DFT results

r²SCAN gives Cu2BeSnSe4 (I-4) a largest longitudinal e of 0.10 C/m², a largest longitudinal d of 1.2 pC/N, a largest shear d of 2.3 pC/N, a size of hydrostatic d of 0.0 pC/N, a largest longitudinal g of 10.3 mV m/N and a largest thickness coupling k2 of 0.1 %.

r2SCAN+rVV10 and r2SCAN predicts that Al1 Bi1 Sr2 Te5 (Cmc21) has a largest longitudinal e of 0.29 C/m², a size of hydrostatic d of 6.6 pC/N, a largest thickness coupling k2 of 0.4 % and a largest clamped film e31f of 0.54 C/m².

r2SCAN+rVV10 and r2SCAN gives SrCaAuSb (F-43m) a largest longitudinal e of 0.05 C/m², a largest longitudinal d of 1.4 pC/N, a largest shear d of 2.4 pC/N, a size of hydrostatic d of 0.0 pC/N, a largest longitudinal g of 4.4 mV m/N and a largest thickness coupling k2 of 0.0 %.

r²SCAN gives Mg2 S4 Se1 Zn3 (I-4m2) a largest longitudinal e of 0.25 C/m², a largest longitudinal d of 3.5 pC/N, a largest shear d of 7.4 pC/N, a size of hydrostatic d of 0.0 pC/N, a largest longitudinal g of 49.9 mV m/N and a largest thickness coupling k2 of 0.8 %.

r²SCAN gives 10H-SiC (P3m1) a largest longitudinal e of 0.07 C/m², a largest longitudinal d of 0.1 pC/N, a largest shear d of 0.1 pC/N, a size of hydrostatic d of 0.1 pC/N, a largest longitudinal g of 1.5 mV m/N and a largest thickness coupling k2 of 0.0 %.

r2SCAN+rVV10 and r2SCAN predicts that Cd1 Te5 Zn4 (P3m1) has a largest longitudinal e of 0.07 C/m², a largest longitudinal d of 1.5 pC/N, a largest shear d of 2.9 pC/N, a size of hydrostatic d of 0.8 pC/N, a largest longitudinal g of 17.4 mV m/N and a largest thickness coupling k2 of 0.1 %.

r²SCAN gives F17 La5 Sr1 (P1) a largest longitudinal e of 0.53 C/m² and a size of hydrostatic d of 3.3 pC/N.

r2SCAN+rVV10 and r2SCAN gives In2 Se2 Te1 (I41md) a largest longitudinal e of 0.13 C/m², a largest longitudinal d of 6.5 pC/N, a largest shear d of 9.9 pC/N, a size of hydrostatic d of 1.3 pC/N, a largest longitudinal g of 94.5 mV m/N and a largest thickness coupling k2 of 0.8 %.

r2SCAN and PBEsol+U gives Cu2 Fe1 Se4 Si1 (I-42m) a largest longitudinal e of 0.04 C/m², a largest longitudinal d of 0.6 pC/N, a largest shear d of 2.5 pC/N, a size of hydrostatic d of 0.0 pC/N, a largest longitudinal g of 5.6 mV m/N and a largest thickness coupling k2 of 0.0 %.

r²SCAN predicts that ZrFeIrAl (F-43m) has a largest longitudinal e of 0.54 C/m², a largest longitudinal d of 2.2 pC/N, a largest shear d of 3.9 pC/N, a size of hydrostatic d of 0.0 pC/N, a largest longitudinal g of 5.7 mV m/N and a largest thickness coupling k2 of 0.2 %.

r²SCAN gives chalcopyrite BeSiP2 a largest longitudinal e of 0.19 C/m², a largest longitudinal d of 1.0 pC/N, a largest shear d of 1.9 pC/N, a size of hydrostatic d of 0.0 pC/N, a largest longitudinal g of 12.0 mV m/N and a largest thickness coupling k2 of 0.2 %.

r2SCAN+rVV10 and r2SCAN predicts that Ba1 Bi2 Mg1 Sr1 (Cmc21) has a largest longitudinal e of 0.71 C/m², a largest longitudinal d of 33.9 pC/N, a largest shear d of 43.8 pC/N, a size of hydrostatic d of 11.6 pC/N, a largest longitudinal g of 178 mV m/N and a largest thickness coupling k2 of 8.8 %.